Simulation summary

1. Ti2Ru intermetallic [P4/mmm], neutral Ru vacancy defect (v(Ru)), cell size N_atoms = 24: r2SCAN density of states within about 0.4 eV of the Fermi level 0.904 states/eV per atom
2. Cu5Al4 intermetallic [I4/mmm]: WC density of states within about 0.4 eV of the Fermi level 0.307 states/eV per atom
3. ScRuGa [P-62m], neutral Sc-on-Ru antisite, 27-atom cell: rMS-RPBEl density of states within about 0.4 eV of the Fermi level 0.565 states/eV per atom
4. ZrMoSeTe3 [P3m1]: r²SCAN+SOC density of states within about 0.4 eV of the Fermi level 0.336 states/eV per atom
5. MgZr3Sc3Sn [Pm]: HSE06 density of states within about 0.4 eV of the Fermi level 0.938 states/eV per atom, energy of mixing from MgZr6Sn and MgSc6Sn in the P-6m2 structure 37.81 meV/atom
6. HfSnS2Te2 [P3m1], As dopant on a Te site (As(Te)) (site 4 of 4), site fraction 1/12: r²SCAN+D3(BJ) density of states within about 0.4 eV of the Fermi level 0.262 states/eV per atom
7. Sc2HfRu3 intermetallic [P-3m1], Pd dopant on a Ru site (Pd(Ru)) (next to 1 Hf and 7 Sc), site fraction 1/18: r2SCAN density of states within about 0.4 eV of the Fermi level 0.534 states/eV per atom
8. La8RuIrPt2 intermetallic [P2/m], Ga dopant on a Pt site (Ga(Pt)), site fraction 1/8: HSE06 density of states within about 0.4 eV of the Fermi level 0.752 states/eV per atom
9. SnTe2 (tin telluride) [Pa-3], Se dopant on a Te site (Se(Te)), site fraction 1/16: PBEsol (remark: doubtful: the average over energy may be far from the value at the Fermi level itself, and can even change the other way) density of states within about 0.4 eV of the Fermi level 0.334 states/eV per atom
10. Zr2ZnSi [C2], Mo substituting for Zr (next to 3 Si and 4 Zn), 1 in 14: SOGGA density of states within about 0.4 eV of the Fermi level 0.633 states/eV per atom
11. Ta2WO6 (tantalum tungsten oxide) [C2/m]: r²SCAN+D3(BJ)-ATM density of states within about 0.4 eV of the Fermi level 0.473 states/eV per atom
12. NaTi7Al4N4 [P-3m1], middle pair: r2SCAN density of states within about 0.4 eV of the Fermi level 0.414 states/eV per atom, interaction energy of the pair (negative for attraction) 0.426 eV